DFT results

At the rev-vdW-DF2 level, tin(II) oxide (SnO) [Pmn2<sub>1</sub>] shows a relative total energy (Cmc21 phase taken as zero) of -39.35 meV atom⁻¹.